First-principles data

Q: What does HSE06 give for Ag on Al's site in wurtzite AlN (P63mc) (charge +1, spin 3/2, about C3v symmetry, nucleus: Al with 4 N at 1.88 to 1.89 Å, 3.14 Å from the atom with the most spin, mean of 3 alike) (remark: the isotropic part lacks core polarization)?
A: The smallest-magnitude principal value of the ²⁷Al hyperfine tensor is -3.72 MHz, the ²⁷Al principal hyperfine constant A_ii (middle in magnitude) is -4.68 MHz and the principal ²⁷Al hyperfine coupling of largest magnitude is -5.05 MHz.